| Formula | Symmetry | System | Functional | Frequency below which heat is carried in 100 nm grains (50%) [cm-1] | Frequency below which heat is carried in 100 nm grains (90%) [cm-1] |
|---|---|---|---|---|---|
| CuHg2GaS4 | I-4 | at 300 K | r2SCAN | 36 | 105 |
| Mn2WSe4 | P1, no. 1 | temp. 300 K | r2SCAN | 37 | 67 |
| CaYBiSe4 | P2/m, no. 10 | temp. 300 K | r2SCAN+rVV10 | 61 | 155 |
| CrAsO4 | Pnma | at 600 K | r2SCAN+U | 98 | 238 |
| RhSnS | P21/c, no. 14 | temp. 300 K | r2SCAN | 74 | 133 |
| K2Ni3F8 | C2/m | at 300 K | r2SCAN+U | 60 | 157 |
| GaCrSnO6 | P42nm, no. 102 | temp. 300 K | r2SCAN+U | 106 | 263 |
| ordered CaSe0.25S0.75 | P2/c, no. 13 | temp. 300 K | r2SCAN | 94 | 199 |
| ZnScCrO4 | Imma, no. 74 | temp. 300 K | r2SCAN+U | 107 | 248 |
| Hg2ZnS3 | Cmc21, no. 36 | temp. 300 K | r2SCAN | 29 | 113 |
| Ca3TeSe2 | P-3m1, no. 164 | temp. 300 K | r2SCAN+rVV10 | 81 | 161 |
| Tb3GaO6 | Cmc21, no. 36 | temp. 300 K | r2SCAN | 65 | 187 |